{"formula": "hexagonal CaInSn", "sg": "P6₃/mmc, hexagonal", "case": "pressure: 2 GPa", "xc": "r2SCAN+SOC", "volume [Å³ per atom]": 25.8}
{"formula": "trigonal W₂MoSiC₄", "sg": "P3m1, trigonal", "case": "ordered P3m1 structure with 30% unlike-atom pairs", "xc": "PET-MAD-S 1.6 (machine-learned potential)", "volume [Å³ per atom]": 12.0}